Calculated properties

the surface reaction CH2N_ads → CH2_ads + N_ads on single-crystal Ru(10-11) was studied in harmonic transition-state theory on rev-vdW-DF2 (remark: this method missed its lab check on barriers), where its log10 of the forward rate constant in s⁻¹ (200 °C) equals 1.7, its log10 of the forward rate constant in s⁻¹ (300 °C) equals 3.8, its log10 of the forward rate constant in s⁻¹ (400 °C) equals 5.2 and its log10 of the backward rate constant in s⁻¹ (300 °C, per site at unit coverages) equals -2.2.
Within harmonic transition-state theory on rev-vdW-DF2, C2H4(ads) → CH2CH(ads) + H(ads) on Rh(111) at a C precoverage of 4.0 nm⁻² (simulation cell of 1.01 nm² in the surface plane) (remark: this method missed its lab check on clean surfaces' barriers) is found to have a log10 of the forward rate constant in s⁻¹ (200 °C) of 7.7, a log10 of the forward rate constant in s⁻¹ (300 °C) of 8.5, a log10 of the forward rate constant in s⁻¹ (400 °C) of 9.1 and a log10 of the backward rate constant in s⁻¹ (300 °C, per site at unit coverages) of 9.4.